Simulation summary

Q: What does hybrid DFT (HSE06) give for the magnesium-vacancy pair (Mg(Al)–Va(N)) in 2H-aluminium nitride (charge +1, spin 1/2, about Cs symmetry, nucleus: Al with 4 N at 1.87 to 1.92 Å, 2.98 Å from the atom with the most spin, mean of 2 alike)?
A: The ²⁷Al CQ is -3.07 MHz, the quadrupole asymmetry parameter is 0.88, the net spin within the atom's Voronoi cell is 0.003 electrons, the s contribution to the site's PAW-sphere spin magnetisation is 0.001 electrons, the net p-electron spin within the atom's projector augmented-wave sphere is 0.001 electrons and the d-projected spin magnetization within the atom's PAW sphere is 0.001 electrons.

Task: estimate the r2SCAN on HSE06 geometries result for the gallium-nitrogen pair (Ga(Al)–N(O)) in corundum (aluminum(III) oxide) (charge 0, spin 1/2, about C1 symmetry, nucleus: Al with 5 O at 1.84 to 2.02 Å and 1 N at 2.01 Å, 2.01 Å from the atom with the most spin).
Answer: ²⁷Al CQ -3.56 MHz and net spin within the atom's Voronoi cell 0.011 electrons